Calculations on Lu7Pd2Te2 in Imm2 (r2SCAN-relaxed structure, a < c < b) with HSE06 hybrid DFT yield a ballistic conductance per unit area across the (001) plane of 0.133 ×10¹⁵ S/m², a ballistic conductance per unit area across the (100) plane of 0.465 ×10¹⁵ S/m², a ballistic conductance per unit area across the (010) plane of 0.0997 ×10¹⁵ S/m², a ballistic conductance per unit area across the (110) plane of 0.451 ×10¹⁵ S/m², a ballistic conductance per unit area across the (101) plane of 0.432 ×10¹⁵ S/m² and a ballistic conductance per unit area across the (011) plane of 0.129 ×10¹⁵ S/m².
With r2SCAN meta-GGA, we obtain for YCoGe2 in Cmcm (remark: not checked against measurements) a ballistic conductance per unit area across the (111) plane of 0.650 ×10¹⁵ S/m² and a ballistic conductance per area, mean over all planes of 0.554 ×10¹⁵ S/m².
With LAK, we obtain for YCoSi2 in Cmcm (remark: not checked against measurements) a ballistic conductance per unit area across the (111) plane of 0.684 ×10¹⁵ S/m² and a ballistic conductance per area, mean over all planes of 0.584 ×10¹⁵ S/m².
Calculations on CaAg2 in Imma with HSE06 hybrid DFT (remark: not checked against measurements) yield a ballistic conductance per unit area across the (111) plane of 0.546 ×10¹⁵ S/m² and a ballistic conductance per area, mean over all planes of 0.509 ×10¹⁵ S/m².